Computed values

With AM05, we obtain for CsOsF6 (R-3m) a cell volume per atom of 18.8 Å3/atom.